titanium carbide (Ti2C) (Fd-3m); LAK; mean atomic volume: 13.7 Å³ per atom